| Compound | Space group | System | Theory | Remark | Result |
|---|---|---|---|---|---|
| AgMg2F5 | Cmcm | holes | r2SCAN + SOC | - | Seebeck coefficient at 900 K and a carrier concentration of 1e+18 cm⁻³ 827 μV/K; Seebeck coefficient at 900 K and a carrier concentration of 1e+19 cm⁻³ 628 μV/K; Seebeck coefficient at 900 K and a carrier concentration of 1e+20 cm⁻³ 430 μV/K; Seebeck coefficient at 900 K and a carrier concentration of 1e+21 cm⁻³ 229 μV/K |
| ScTaO4 | C2/c | negative charge carriers (e⁻) | r2SCAN + SOC | - | Seebeck coefficient at 900 K and a carrier concentration of 1e+18 cm⁻³ -783 μV/K; Seebeck coefficient at 900 K and a carrier concentration of 1e+19 cm⁻³ -585 μV/K; Seebeck coefficient at 900 K and a carrier concentration of 1e+20 cm⁻³ -388 μV/K; Seebeck coefficient at 900 K and a carrier concentration of 1e+21 cm⁻³ -200 μV/K |
| GaAlTe3 | Cc | negative charge carriers (e⁻) | r2SCAN + SOC | The undoped crystal's own electrons and holes change the coefficient by 10 μV/K or more up to 10¹⁸ per cm³ at 900 K, and the second set's often at heavier doping and lower temperature too. Those values hang on the gap, and on giving electrons and holes the same relaxation time. r2SCAN usually makes a gap too narrow. HSE06 gives these bands a gap of 1.23 eV | Seebeck coefficient at 900 K and a carrier concentration of 1e+18 cm⁻³ -504 μV/K; Seebeck coefficient at 900 K and a carrier concentration of 1e+19 cm⁻³ -355 μV/K; Seebeck coefficient at 900 K and a carrier concentration of 1e+20 cm⁻³ -181 μV/K; Seebeck coefficient at 900 K and a carrier concentration of 1e+21 cm⁻³ -84 μV/K |
| Ba2Bi2O2Se3 | C2/m | holes | HSE06 + SOC | - | Seebeck coefficient at 900 K and a carrier concentration of 1e+18 cm⁻³ 658 μV/K; Seebeck coefficient at 900 K and a carrier concentration of 1e+19 cm⁻³ 461 μV/K; Seebeck coefficient at 900 K and a carrier concentration of 1e+20 cm⁻³ 268 μV/K; Seebeck coefficient at 900 K and a carrier concentration of 1e+21 cm⁻³ 100 μV/K |
| C9H6O7Sr | P-1 | electrons | r2SCAN + SOC | The electrons are so heavy that they may hop rather than move in bands, which the calculation assumes | Seebeck coefficient at 900 K and a carrier concentration of 1e+18 cm⁻³ -731 μV/K; Seebeck coefficient at 900 K and a carrier concentration of 1e+19 cm⁻³ -532 μV/K; Seebeck coefficient at 900 K and a carrier concentration of 1e+20 cm⁻³ -333 μV/K; Seebeck coefficient at 900 K and a carrier concentration of 1e+21 cm⁻³ -123 μV/K |
| La2Bi4O9 | C2 | negative charge carriers (e⁻) | r2SCAN + SOC | - | Seebeck coefficient at 900 K and a carrier concentration of 1e+18 cm⁻³ -728 μV/K; Seebeck coefficient at 900 K and a carrier concentration of 1e+19 cm⁻³ -530 μV/K; Seebeck coefficient at 900 K and a carrier concentration of 1e+20 cm⁻³ -332 μV/K; Seebeck coefficient at 900 K and a carrier concentration of 1e+21 cm⁻³ -135 μV/K |
| Hf3Pt4Bi2Sb2 | I-42m | negative charge carriers (e⁻) | HSE06 + SOC | - | Seebeck coefficient at 900 K and a carrier concentration of 1e+18 cm⁻³ -309 μV/K; Seebeck coefficient at 900 K and a carrier concentration of 1e+19 cm⁻³ -305 μV/K; Seebeck coefficient at 900 K and a carrier concentration of 1e+20 cm⁻³ -142 μV/K |
| Cd4BeS5 | I-4 | holes | HSE06 + SOC | - | Seebeck coefficient at 900 K and a carrier concentration of 1e+18 cm⁻³ 748 μV/K; Seebeck coefficient at 900 K and a carrier concentration of 1e+19 cm⁻³ 550 μV/K; Seebeck coefficient at 900 K and a carrier concentration of 1e+20 cm⁻³ 353 μV/K; Seebeck coefficient at 900 K and a carrier concentration of 1e+21 cm⁻³ 165 μV/K |